DFT results

Q: What does PBEsol+D3(BJ) give for Al4AsP3 [P-43m]?
A: The heat of formation is -0.5 eV per atom.

Q: What does PBEsol give for neutral O_i in ruthenium oxide RuO2 [P42/mnm] (calculated in a cell of 24 atoms)?
A: The maximum host-atom displacement Δr_max is 0.677 Å.

Task: estimate the HSE06@PBE result for the (010) surface of CaMgC2N4 [C2/m] (8.6 Å film).
Answer: electron affinity χ 1.3 eV

Q: What does PBEsol give for a (110) slab of barium nickel arsenide BaNi2As2 [C2/m] (11.8 Å thick film)?
A: The work function φ is 4.2 eV.

Q: What does WC give for the (110) surface of AlN [F-43m] (14.0 Å film)?
A: The ionization potential (IP) is 5.7 eV.
As measured, AlN (P63mc) has an ionisation energy of 9.5 eV (air-exposed epitaxial film, unchanged after sputter and anneal, synchrotron ARUPS).

Q: What does SevenNet-l3i5 (machine-learned potential) give for β-GaAlO3?
A: The V/N is 10 Å^3/atom.

Q: What does PBE0@PBE give for a (110)-oriented ordered In0.5Al0.5N surface [I-42d] (5.0 Å thick film)?
A: The ionization potential (IP) is 6.3 eV.

Task: estimate the PBE result for Hf2NP [R-3m].
Answer: a-axis length 3.407 Å and c lattice constant 17.56 Å

Task: estimate the PBE result for a film, in (110) orientation, of FeRh intermetallic (thickness ~8 Å, Ti replacing the outermost Fe atoms).
Answer: mean density of states in a window of roughly ±0.2 eV centred on E_F 1.014 states/eV per atom, electron spin polarization in an energy window around E_F -35.58 % and maximum local spin moment 2.928 Bohr magnetons

Task: estimate the r2SCAN result for neutral V_W in tungsten tantalum nitride WTaN2 [P-6m2] (calculated in a cell of 36 atoms).
Answer: mean density of states in a window of roughly ±0.4 eV centred on E_F 0.176 states/eV per atom

Q: What does PBEsol give for a (110) slab of hafnium titanium carbide Hf2TiC3 [I4/mmm] (9.1 Å thick film)?
A: The surface energy γ is 1.9 J/m2.

Task: estimate the PBE+D3(BJ) result for a two-dimensional (2D) nanosheet of BiSbSeTe2 [R3m] (thickness 1 layer).
Answer: calculated energy band gap 0.8 eV

Task: estimate the WC result for a two-dimensional (2D) nanosheet of tin cadmium oxide SnCdO2 (remark: doubtful).
Answer: electron affinity χ 3.0 eV

Task: estimate the PBE result for a (100)-oriented PdNiGeSi surface [Pmn21] (6.7 Å thick film).
Answer: mean nearest-neighbour (NN) spacing 2.335 Å, film thickness measured between the outermost atomic centers 5.000 Å and shortest interatomic distance 2.216 Å

Q: What does PET-OMAD-S+D3(BJ) (machine-learned potential) give for a (11-20)-oriented CdZn4S4Te surface [R3m] (4.0 Å thick film)?
A: The surface energy γ is 0.5 J/m2.

Q: What does r2SCAN give for a neutral Ge vacancy (next to 4 Ge) in PbGe3 [P-4m2] (32-atom cell, Ge-rich) (remark: doubtful: it includes the strain energy of another functional's geometry)?
A: The E_form is 2.5 eV.